When RuPdZnAl (F-43m, No. 216) is calculated with r2SCAN, the CIE 1976 lightness is 76, the CIE a* is -2, the b* coordinate in CIELAB colour space is 2 and the CIELAB chroma C* is 3.

When Fe7Co (Im-3m) is calculated with r2SCAN, the CIE 1976 lightness is 77, the CIE a* is 1, the b* coordinate in CIELAB colour space is 0.00 and the CIELAB chroma C* is 1.

When GaAl<sub>14</sub>Si (Amm2, No. 38) is calculated with r2SCAN, the CIE 1976 lightness is 97, the CIE a* is 0.00, the b* coordinate in CIELAB colour space is 0.00 and the CIELAB chroma C* is 0.00.

When Cs<sub>3</sub>Bi<sub>2</sub> (C2/c, No. 15) is calculated with r²SCAN+rVV10, the CIE 1976 lightness is 57, the CIE a* is -1, the b* coordinate in CIELAB colour space is -11 and the CIELAB chroma C* is 11.

We ran r2SCAN on TiIrPd (Cmcm, No. 63) and found that its CIE 1976 lightness is 81, its CIE a* is -1, its b* coordinate in CIELAB colour space is -3 and its CIELAB chroma C* is 3.

We ran r2SCAN on TiIrPdAl (I-4m2, No. 119) and found that its CIE 1976 lightness is 76, its CIE a* is 1, its b* coordinate in CIELAB colour space is -2 and its CIELAB chroma C* is 2.

We ran r2SCAN on ErCdGa (P-62m, No. 189) and found that its CIE 1976 lightness is 79, its CIE a* is 1, its b* coordinate in CIELAB colour space is -3 and its CIELAB chroma C* is 3.

We ran r2SCAN on Sc<sub>6</sub>PS<sub>5</sub> (C2/m, No. 12) and found that its CIE 1976 lightness is 69, its CIE a* is 14, its b* coordinate in CIELAB colour space is 60 and its CIELAB chroma C* is 62.

When ScZnAl (Imma) is calculated with r2SCAN, the CIE 1976 lightness is 77, the CIE a* is 1, the b* coordinate in CIELAB colour space is 5 and the CIELAB chroma C* is 5.

We ran r2SCAN on NdNiIn<sub>4</sub> (Cmcm, No. 63) and found that its CIE 1976 lightness is 82, its CIE a* is -1, its b* coordinate in CIELAB colour space is 0.00 and its CIELAB chroma C* is 1.

We ran r2SCAN on CsMg<sub>4</sub>Pb<sub>2</sub> (R-3m, No. 166) and found that its CIE 1976 lightness is 81, its CIE a* is -3, its b* coordinate in CIELAB colour space is -3 and its CIELAB chroma C* is 4.

When Sr<sub>2</sub>MgGeN (P4/mmm, No. 123) is calculated with r2SCAN, the CIE 1976 lightness is 63, the CIE a* is 1, the b* coordinate in CIELAB colour space is -9 and the CIELAB chroma C* is 9.

We ran r²SCAN+rVV10 on La4C2Se (R-3m) and found that its CIE 1976 lightness is 71, its CIE a* is -8, its b* coordinate in CIELAB colour space is 12 and its CIELAB chroma C* is 14.

When ScZr<sub>2</sub>Au (P4mm, No. 99) is calculated with r2SCAN, the CIE 1976 lightness is 81, the CIE a* is 4, the b* coordinate in CIELAB colour space is 6 and the CIELAB chroma C* is 7.

When CoPd5As (P4/mmm) is calculated with r2SCAN, the CIE 1976 lightness is 82, the CIE a* is -1, the b* coordinate in CIELAB colour space is 1 and the CIELAB chroma C* is 1.

When MgPd4P2 (Cmmm) is calculated with r2SCAN, the CIE 1976 lightness is 76, the CIE a* is 5, the b* coordinate in CIELAB colour space is 2 and the CIELAB chroma C* is 5.